First-principles data

| Crystal | Symmetry | Method | Theoretical band gap [eV] |
|---|---|---|---|
| TlGeCl$_3$ | R3c, #161 | HSE06 | 4.10 |
| BaMg$_2$Pt$_2$ | I4/mmm, #139 | PBE | 0.00 |
| NaCa$_4$Be$_5$Si$_5$ | P$\bar{6}$m2, #187 | PBEsol | 0.00 |
| SbOF | P21/c | HSE06 | 4.28 |
| Co3Cu2Be2Al2 | I4/mmm | r2SCAN | 0.00 |
| Hg3OI | P-1 | DD-r²SCANH with spin-orbit coupling | 2.03 |
| V$_2$MoO$_8$ | Pmmn, #59 | HSE06 | 2.36 |
| NbSe$_2$Cl$_2$ | P$\bar{1}$, #2 | HSE06 | 1.88 |
| aluminum vanadate | C2/m, #12 | HSE06 | 3.87 |
| scandium oxyfluoride | C2/m, #12 | HSE06 | 6.51 |
| Sb$_2$Si$_3$O$_9$ | P6$_3$/m, #176 | HSE06 | 5.49 |
| ordered Ga$_{0.5}$Al$_{0.5}$As | P3m1, #156 | GW (G0W0@r²SCAN) | 2.01 |
| RbAsSe$_2$ | P$\bar{1}$, #2 | r²SCAN+rVV10 | 1.80 |
| LiRh$_6$SiP$_3$ | P$\bar{6}$m2, #187 | r2SCAN | 0.00 |
| LiLa2Cu2 | P4/mbm | PBEsol | 0.00 |
| LiRuRhGe | F$\bar{4}$3m, #216 | r2SCAN | 0.00 |